According to DFT (r2SCAN), orthorhombic CrNa₂O₃ (Fddd) has a net moment of 0.00 μB/atom.
According to DFT (PBEsol), rhombohedral AgMnBr₂ (R3m) has a net moment of 1.05 μB/atom.
At the DFT (r2SCAN) level, monoclinic Cu₃TiO₄ (P2/m) shows a net moment of 0.12 μB/atom.
According to rev-vdW-DF2, trigonal ReVSe₄ (P-3m1) (0.5 GPa) has a net moment of 0.13 μB/atom.